DFT results

[r2SCAN ΔSCF on r2SCAN+rVV10 geometries] bare (100)-oriented silicon surface with asymmetric dimers in a primitive (2×2) pattern, Si atom (in C6H16NSi; bonded to 2 H and N, and to Si of the surface) of reacted SiH3(NiPr2) (split into C6H16NSi (on Si) and H (on Si)), coverage 0.85 per nm² (remark: not checked against measurements; other products may be lower): core-level Si 2p3/2 binding-energy shift (relative to Si bonded to 3 H and N in gaseous SiH3(NiPr2)) = -0.33 eV, initial-state part of the Si 2p3/2 shift (relative to Si bonded to 3 H and N in gaseous SiH3(NiPr2)) = 2.13 eV, final-state (screening) part of the Si 2p3/2 shift (relative to Si bonded to 3 H and N in gaseous SiH3(NiPr2)) = -2.46 eV
[HSE06 ΔSCF on r2SCAN+rVV10 geometries] α-cristobalite SiO2(101) with 4.9 single silanols per nm², Si atom (in C3H9O3Si; bonded to 3 O, and to O of the surface) of the adsorbed product of the step O-H* + SiPh(OMe)3 → O-Si(OMe)3* + C6H6, coverage 0.61 per nm² (remark: not checked against measurements; the product may have lower forms): core-level Si 2p3/2 binding-energy shift (relative to Si bonded to 3 O and C in gaseous SiPh(OMe)3) = 1.35 eV
[RPBE ΔSCF on r2SCAN+rVV10 geometries] CoSi2(111) (bare, Si-Co-Si termination), Si atom (in CH3Cl2Si; bonded to C and 2 Cl, and to Co of the surface) of reacted SiMeCl3 (split into CH3Cl2Si (on Co and Si) and Cl (on Co and Si)), coverage 0.91 per nm² (remark: not checked against measurements; other products may be lower): core-level Si 2p3/2 binding-energy shift (relative to Si bonded to C and 3 Cl in gaseous SiMeCl3, after adding the adsorbate-free surface's work function) = -2.87 eV
[RPBE ΔSCF on r2SCAN+rVV10 geometries] bare W(110), Si atom (bonded to 4 F, and to W of the surface) of intact adsorbed SiF4, coverage 0.88 per nm² (remark: not checked against measurements; partly dissociated, with a bond stretched by over 18%; at best metastable, as a reacted form is lower): core-level Si 2p3/2 binding-energy shift (relative to Si bonded to 4 F in gaseous SiF4, after adding the adsorbate-free surface's work function) = -4.97 eV